Simulation summary

formula; symmetry; case; functional; result
BaTa4O6; P4/mmm; K substitutional on Ba, 1 in 4; vdW-DF2; density of states within about 0.4 eV of the Fermi level 0.209 states/eV per atom
YPd6Ga4; P-6m2; Zn substitutional on Ga (9-fold site), 1 in 12; PBEsol; density of states within about 0.4 eV of the Fermi level 0.403 states/eV per atom
Ti2NbMoSe8; Cm; neutral missing Se atom (site 7 of 8), 24-atom cell; r²SCAN+rVV10; net spin moment of the cell 0.001 μB
CoPt2Cu; I4/mmm; (100) surface, 5.7 Å film; vdW-DF-C09; net magnetic moment 0.7 μB per atom